{"formula": "GaMe3 adsorbed on amorphous SiO2 with 2.1 OSiMe3 and 2.1 OH per nm²", "case": "molecularly adsorbed at 0.69 per nm²", "xc": "r²SCAN+rVV10", "remark": "distant slab atoms move, so it may depend on the cell's size; one small patch, and a learned potential made the glass; the surface is metastable, as it has a lower form", "deformation energy of the surface [eV]": 0.18, "deformation energy of the adsorbate [eV]": 0.13, "interaction energy of the deformed adsorbate and surface [eV]": -1.10, "nonlocal dispersion term of the adsorption energy [eV]": -0.38}
{"formula": "the reaction Rh(Me-amd)(CO)2(g) → Rh(s) + CH3NCCH2(g) + HCN(g) + 2 CO(g) + 3/2 H2(g)", "case": "Me-amd: N,N'-dimethylacetamidinate", "xc": "ωB97M(2) with measured sublimation enthalpies", "remark": "the same calculation in ωB97M-V missed its lab check", "reaction enthalpy at 298 K [eV]": 3.61}